Calculations on tetragonal Ga2Rh4CrMg (P4/mmm, #123) with r2SCAN meta-GGA yield an atomic volume of 13.7 Å³ per atom. With GGA-PBEsol, we obtain for monoclinic BiCo2AsS2 (P2_1, #4) (remark: doubtful: the gap is so narrow that the bands may be inverted) an average electron effective mass of 2.37 m_0. With PET-OMAD-S (machine-learned potential), we obtain for tetragonal Si3Ge7 (I-4m2, #119) ([100] axis strained uniaxially by +1.6%) a strain energy E_s of 1.873 meV atom⁻¹ and a uniaxial stress σ (positive in tension) of 1.728 GPa. Calculations on tetragonal Au4W (I4/m, #87) ([100] axis strained uniaxially by -1%) with GGA-PBEsol yield an atomic volume of 16.8 Å³ per atom.